DFT results

HSE06 hybrid DFT gives Ti3AlC2 (P63/mmc) a density of states N(E) averaged over approximately E$_F$ ± 0.4 eV of 0.236 states/eV per atom.
r2SCAN meta-GGA gives S at the P position in chalcopyrite MgP$_2$Si (1 in 20) a cell length a of 5.721 Å, a c of 10.15 Å, a ⟨d⟩ from the doped site to its 2 NNs of 2.322 Å and a volume change per atom of -0.412 %.
DFT (PBEsol) predicts that Ba3CaTe3Se (Amm2) has an enthalpy of formation of -1.78 eV atom⁻¹.
r²SCAN+rVV10+SOC predicts that AsSc$_3$Te$_2$ (C2/c, monoclinic) has a density of states N(E) averaged over approximately E$_F$ ± 0.4 eV of 0.541 states/eV per atom.
r²SCAN+rVV10 gives Al substituting for Cu in Cu6MnO8 (I4/mmm) (1 in 12) a density of states N(E) averaged over approximately E$_F$ ± 0.4 eV of 0.219 states/eV per atom.
r2SCAN meta-GGA gives the (11-20) surface of CuAl3 (R-3m) (5.6 Å film) a mean NN distance of 2.576 Å, a film thickness (nucleus to nucleus) of 4.194 Å and a shortest nearest-neighbor distance of 2.428 Å.
r2SCAN meta-GGA predicts that a (110) film of Cu$_8$Sb (about 11 Å thick, with Ag for the outermost Cu) has a density of states N(E) averaged over approximately E$_F$ ± 0.2 eV of 0.338 states/eV per atom.
r²SCAN+SOC predicts that a (010) slab of Au$_5$Pt (Cmmm, orthorhombic) (11.9 Å film) (remark: doubtful: the k-mesh, or the interpolation on it, may be too coarse) has a work function Φ of 5.24 eV.